First-principles data

When the reaction Si-CH3 + H2 → Si-H + CH4 of one molecule with one Si-CH3 bond in hydrogenated amorphous SiCN with 39 atomic percent hydrogen (simulated as Si36N22C28H54) (at one 1.85 Å bond picked for a low product, with the attacked Si bonded to 2 N and 2 C, and the leaving C to 3 H and 1 Si at angles of 108°, 110° and 114° to the bond, in the product) is calculated with r2SCAN+rVV10 (remark: the glass is a bond-switching model), the distance of the molecule's attacking hydrogen atom from the attacked silicon atom is 1.49 Å.